Computed values

According to r2SCAN meta-GGA, Ba2RhNi [R3m, no. 160] has a density of states within about 0.4 eV of the Fermi level of 0.795 states/eV per atom, a spin polarisation near the Fermi level of -1.26 % and a largest spin moment on one atom of 0.073 μB.

According to SG4, antimony substituting for molybdenum in molybdenum diphosphide [Cmc2_1, no. 36] (1 out of 12) has a density of states within about 0.4 eV of the Fermi level of 0.269 states/eV per atom.

At the WC level, lanthanum substituting for barium in tetragonal Ba122 [I4/mmm, no. 139] (1 out of 5) shows a density of states within about 0.4 eV of the Fermi level of 0.841 states/eV per atom.

At the r2SCAN meta-GGA level, the neutral aluminum vacancy in ScCu9Al2 [C2/m, no. 12] (supercell size: 36 atoms) shows a density of states within about 0.4 eV of the Fermi level of 0.437 states/eV per atom.

At the DFT (PBEsol) level, SnSi5CGe5 [Cm] (remark: doubtful: it relaxed to a cell whose proportions differ from the given one's by over 8%) shows a density of states within about 0.4 eV of the Fermi level of 0.107 states/eV per atom.

At the r2SCAN meta-GGA level, neutral cobalt on the tin site in CoPt6Sn [P4/mmm, no. 123] (supercell size: 32 atoms) shows a density of states within about 0.4 eV of the Fermi level of 0.758 states/eV per atom, a spin polarisation near the Fermi level of -3.16 % and a largest spin moment on one atom of 2.413 μB.

According to r2SCAN+SOC, gold substituting for zinc in Sc3ZnAl3Si2 [P-62m, no. 189] (with 25% gold) has a density of states within about 0.4 eV of the Fermi level of 0.465 states/eV per atom.

According to r2SCAN meta-GGA, copper substituting for nickel (site 1 of 2) in Fe2Pt5Ni3 [P4/mmm, no. 123] (with 8.33% copper) has a density of states within about 0.4 eV of the Fermi level of 0.878 states/eV per atom, a spin polarisation near the Fermi level of -59.32 %, a net spin moment of the cell of 43.17 μB and a largest spin moment on one atom of 3.316 μB.

At the rev-vdW-DF2 level, bismuth substituting for niobium in Hf3NbN4 [R-3m, no. 166] (1 out of 4) shows a density of states within about 0.4 eV of the Fermi level of 0.323 states/eV per atom.

At the r2SCAN+D3(BJ)-ATM level, a neutral calcium self-interstitial in Ca2Ag4Al5 [Fmmm, no. 69] (supercell size: 33 atoms) shows a density of states within about 0.4 eV of the Fermi level of 0.317 states/eV per atom.

At the r2SCAN+SOC level, the neutral platinum vacancy (site 2 of 4) in Sr3Pt8Zn [Cm, no. 8] (supercell size: 36 atoms) shows a density of states within about 0.4 eV of the Fermi level of 0.495 states/eV per atom.

At the HISS level, tin substituting for magnesium (8-fold site) in ordered Mg0.625Zn0.375 [P6_3/mcm, no. 193] (1 out of 20) shows a density of states within about 0.4 eV of the Fermi level of 0.298 states/eV per atom.

According to optB88-vdW, silver substituting for gold (5-fold site) in Sr2Au3Zn4Al [C222, no. 21] (1 out of 9) has a density of states within about 0.4 eV of the Fermi level of 0.438 states/eV per atom.

At the DFT-LDA level, tin substituting for antimony in Sr4Bi2Sb [I-42d, no. 122] (1 out of 4) shows a density of states within about 0.4 eV of the Fermi level of 0.644 states/eV per atom.

According to r2SCAN-L, germanium substituting for ruthenium in Ru2Al3 [I4/mmm, no. 139] (1 out of 10) has a density of states within about 0.4 eV of the Fermi level of 0.309 states/eV per atom.

At the DFT (PBEsol) level, nickel aluminate [Fd-3m, no. 227] (remark: doubtful: the cells may differ in a second way, such as a distortion that only some of them made, so their differences needn't come from the stated change) shows a density of states within about 0.4 eV of the Fermi level of 0.431 states/eV per atom.

At the r2SCAN meta-GGA level, arsenic substituting for nitrogen (site 2 of 2) in Hf8CN4 [R-3m, no. 166] (1 out of 8) shows a density of states within about 0.4 eV of the Fermi level of 0.414 states/eV per atom.

At the HSE06 hybrid DFT level, silicon substituting for arsenic in NiAs-type aluminum arsenide [P6_3/mmc, no. 194] (1 out of 36) shows a density of states within about 0.4 eV of the Fermi level of 0.173 states/eV per atom.

At the HSE06 hybrid DFT level, zirconium substituting for tantalum in TaAl2 [Pnma, no. 62] (1 out of 8) shows a density of states within about 0.4 eV of the Fermi level of 0.302 states/eV per atom.

At the DFT (PBEsol) level, Rh substituting for Si in Co2FeSi [Fm-3m] (1 in 8) (remark: doubtful) shows a density of states within about 0.4 eV of the Fermi level of 0.912 states/eV per atom and a net spin moment of the cell of 41.42 μB.

At the r2SCAN meta-GGA level, Pt2AgGe [C2/m, no. 12] shows a density of states within about 0.4 eV of the Fermi level of 0.333 states/eV per atom.

According to DFT (PBEsol), the neutral calcium vacancy in CaCu2In [Pmma, no. 51] (supercell size: 32 atoms) has a density of states within about 0.4 eV of the Fermi level of 0.418 states/eV per atom.

At the TM level, aluminum substituting for tin (site 2 of 3) in Sn3SbBi3 [P-1, no. 2] (with 8.33% aluminum) shows a density of states within about 0.4 eV of the Fermi level of 0.532 states/eV per atom.

At the r2SCAN meta-GGA level, TiTaNbMn3 [I4/mmm] shows a density of states within about 0.4 eV of the Fermi level of 0.554 states/eV per atom, a spin polarisation near the Fermi level of -33.37 % and a largest spin moment on one atom of 0.422 μB.